Computed values

compound & symmetry & functional & result \\
\hline
tetragonal Cu$_3$AlSe$_4$ & I$\bar{4}$2m & r²SCAN & ρλ figure of merit along the worst transport axis 18.2 ×10⁻¹⁶ Ω m² \\
orthorhombic CoNi$_{14}$Ga & Amm2 & r²SCAN & ρλ figure of merit along the worst transport axis 11.3 ×10⁻¹⁶ Ω m²; transport spin polarization 60 % \\
tetragonal Sr$_2$MgNi$_3$Ge$_4$ & P$\bar{4}$m2 & r²SCAN & ρλ figure of merit along the worst transport axis 24.9 ×10⁻¹⁶ Ω m² \\
tetragonal FeNi$_{12}$Al$_3$ & P4/mmm & r²SCAN & ρλ figure of merit along the worst transport axis 20.8 ×10⁻¹⁶ Ω m²; transport spin polarization 38 % \\
tetragonal KCu$_4$S$_3$ & P4/mmm & r²SCAN & ρλ figure of merit along the worst transport axis 105 ×10⁻¹⁶ Ω m² \\
Ba2Pt3AuSn4 & P-4m2 & r²SCAN & ρλ figure of merit along the worst transport axis 37.6 ×10⁻¹⁶ Ω m² \\
tetragonal Ba$_2$Au$_7$Sn & P$\bar{4}$m2 & r²SCAN & ρλ figure of merit along the worst transport axis 29.4 ×10⁻¹⁶ Ω m² \\
orthorhombic Ho$_3$Pd$_4$Ge$_4$ & Immm & r²SCAN & ρλ figure of merit along the worst transport axis 24.8 ×10⁻¹⁶ Ω m² \\
rhombohedral CaLaSeS & R3m & r²SCAN+rVV10 & ρλ figure of merit along the worst transport axis 25.9 ×10⁻¹⁶ Ω m² \\
CaCu2Ge2 & I4/mmm & r²SCAN & ρλ figure of merit along the worst transport axis 14.6 ×10⁻¹⁶ Ω m² \\
tetragonal YHf$_4$Rh$_5$ & P4/mmm & r²SCAN & ρλ figure of merit along the worst transport axis 59.1 ×10⁻¹⁶ Ω m² \\
tetragonal Ca$_2$Rh$_3$PdAs$_4$ & P$\bar{4}$m2 & r²SCAN & ρλ figure of merit along the worst transport axis 30.9 ×10⁻¹⁶ Ω m² \\
trigonal Ti$_3$Cu$_4$Al$_2$ & P$\bar{3}$m1 & r²SCAN & ρλ figure of merit along the worst transport axis 39.8 ×10⁻¹⁶ Ω m² \\
tetragonal Cs$_2$MnI$_5$ & P4/mmm & r²SCAN+U+rVV10 & ρλ figure of merit along the worst transport axis 104 ×10⁻¹⁶ Ω m²; transport spin polarization 91 % \\
Ti4SnPN2 & P-6m2 & r²SCAN & ρλ figure of merit along the worst transport axis 35.8 ×10⁻¹⁶ Ω m² \\
tetragonal La$_2$Rh$_2$In & P4/mbm & r²SCAN & ρλ figure of merit along the worst transport axis 32.1 ×10⁻¹⁶ Ω m² \\